{"compound": "4H-SiC", "space_group": "P63mc", "system": "C on Si's site next to Ti on Si's site, 4H polytype, charge -1, spin 1/2, on the quasi-cubic site of Si and the quasi-cubic site of Si, about C1 symmetry, nucleus: C with 3 Si at 1.84 to 1.85 Å and 1 Ti at 2.10 Å, 2.1 Å from the atom with the most spin", "method": "DD-PBE0 on HSE06 geometries", "isotropic ¹³C hyperfine coupling a [MHz]": -9.59, "axial ¹³C hyperfine coupling b (A∥ = a + 2b) [MHz]": 0.70, "net spin on the atom (in its Voronoi cell) [electrons]": 0.004}
{"compound": "C (carbon)", "space_group": "Fd3̄m", "system": "substitutional zirconium impurity, charge +1, spin 1/2, about Cs symmetry, nucleus: C with 4 C at 1.49 to 1.58 Å and 1 Zr at 2.54 Å, 1.49 Å from the atom with the most spin, mean of 2 alike", "method": "PBEsol on HSE06 geometries", "isotropic ¹³C hyperfine coupling a [MHz]": -2.38, "axial ¹³C hyperfine coupling b (A∥ = a + 2b) [MHz]": 2.98, "net spin on the atom (in its Voronoi cell) [electrons]": 0.020}